We ran vdW-DF2 on V3Te4 (C2/m, No. 12) (under +4.5% shear between [100] and [010]) and found that its net magnetic moment is 0.32 μB per atom.

We ran SCAN+rVV10 on ordered NbW0.5Mo2.5 (Imm2, No. 44) and found that its density of states within about 0.2 eV of the Fermi level is 0.447 states/eV per atom.

When PbGe3 (P-4m2, No. 115) (fixed SnGe3 cell) is calculated with DFT (PBEsol) (remark: without LO-TO splitting), the highest zone-center phonon frequency is 260 cm⁻¹.

When V6Pt7 (R-3m, No. 166) is calculated with PET-OMat-S (machine-learned potential), the lowest optical phonon at the zone centre (negative if imaginary) is -39.61 cm⁻¹.